## Yb$_{2}$Ti$_{2}$O$_{7}$ (Fd-3m)
r²SCAN results
net spin moment: 0.18 Bohr magnetons per atom

## K3Mn2PaSe6 (C2/m)
r2SCAN+rVV10 results
net spin moment: 0.00 Bohr magnetons per atom

## CuZnPdF$_{6}$ (C2/c)
r2SCAN+U results
net spin moment: 0.11 Bohr magnetons per atom

## RaCrF$_{4}$ (I4/mcm)
r2SCAN+U results
net spin moment: 0.00 Bohr magnetons per atom

## Ba2YCoO5 (P21/c)
r2SCAN+U results
net spin moment: 0.00 Bohr magnetons per atom

## CsCePo2 (R-3m)
r2SCAN+rVV10 results
net spin moment: 0.00 Bohr magnetons per atom

## BaVSeS2 (Amm2)
r²SCAN results
net spin moment: 0.20 Bohr magnetons per atom

## HfTiCoIn (P4mm)
r²SCAN results
net spin moment: 0.53 Bohr magnetons per atom

## NpPO$_{4}$ (P2$_{1}$/c)
r²SCAN results
net spin moment: 0.00 Bohr magnetons per atom

## Ca$_{5}$Zn$_{2}$Sn (I4/mcm)
r²SCAN results
net spin moment: 0.05 Bohr magnetons per atom

## RbRu(HF2)F4 (P1)
r²SCAN results
net spin moment: 0.00 Bohr magnetons per atom

## TiRh$_{4}$Al$_{5}$ (P4/mmm)
r²SCAN results
net spin moment: 0.00 Bohr magnetons per atom

## MnO$_{2}$ (P4$_{2}$/m)
r2SCAN+U results
net spin moment: 0.00 Bohr magnetons per atom

## Mn$_{5}$Ge$_{2}$ (Ibam)
r²SCAN results
net spin moment: 0.34 Bohr magnetons per atom
experiment: Mn5Ge2 (κ, low-temperature phase): saturation moment per atom 0.14 μB (100 K, N-type ferrimagnet, compensation point 395 K)

## AgMoF$_{6}$ (P-1)
r2SCAN+U results
net spin moment: 0.12 Bohr magnetons per atom

## Zr2MnSi2 (P4/mbm)
r²SCAN results
net spin moment: 0.54 Bohr magnetons per atom

## Ba$_{4}$LaPt$_{3}$O$_{12}$ (C2/m)
r²SCAN results
net spin moment: 0.05 Bohr magnetons per atom

## Y$_{11}$Ir$_{5}$O$_{28}$ (P1)
r²SCAN results
net spin moment: 0.05 Bohr magnetons per atom

## Tl$_{3}$Ce$_{2}$YS$_{6}$ (C2/m)
r2SCAN+rVV10 results
net spin moment: 0.17 Bohr magnetons per atom

## YMnGe$_{3}$ (P6$_{3}$/mmc)
r²SCAN results
net spin moment: 0.60 Bohr magnetons per atom

## CaLaPuN$_{3}$ (P2$_{1}$/m)
r²SCAN results
net spin moment: 0.67 Bohr magnetons per atom

## VCo$_{3}$Al$_{2}$ (P4/mmm)
r²SCAN results
net spin moment: 0.00 Bohr magnetons per atom

## KEu(NH$_{2}$)$_{3}$ (P2$_{1}$/c)
r²SCAN results
net spin moment: 0.63 Bohr magnetons per atom

## BaV$_{6}$S$_{8}$ (R-3)
r²SCAN results
net spin moment: 0.00 Bohr magnetons per atom